Computed values

At the r2SCAN+rVV10 level, the reaction F* + Hf(MeCp)2Me(OMe) → OMe* + Hf(MeCp)2MeF (Hf(MeCp)2Me(OMe) = methoxo(methyl)bis(methylcyclopentadienyl)hafnium) on amorphous Si3N4 with F and NH surface densities of 4.3 and 4.3 nm⁻², respectively (1.16 nm² supercell) (remark: one patch of a glass that a learned potential made; the slab has a lower form) shows a dTS(Hf–F) of the bond formed in the reaction of 2.01 Å, a dTS(O–Si) of the bond formed in the reaction of 1.69 Å, a dTS(F–Si) of the bond cleaved in the reaction of 2.40 Å and a TS imaginary frequency (lower bound) of 58 cm-1. According to r2SCAN+rVV10, the reaction F* + Hf(NEtMe)4 → NEtMe* + HfF(NEtMe)3 (Hf(NEtMe)4 = tetrakis(ethylmethylamido)hafnium) on TiN(111) with F adsorbed at full coverage in the would-be N positions of the next layer (0.93 nm² supercell) (remark: a structure isn't fully relaxed; crowded by its periodic images) has a dTS(Hf–F) of the bond formed in the reaction of 2.05 Å, a dTS(N–Ti) of the bond formed in the reaction of 2.07 Å, a dTS(Hf–N) of the bond cleaved in the reaction of 3.29 Å, a smallest of the 3 scissile fluorine–titanium bond distances at the transition state of 2.16 Å, a longest fluorine–titanium distance in the transition state among the 3 such bonds broken in the reaction of 3.68 Å and a TS imaginary frequency (lower bound) of 23 cm-1.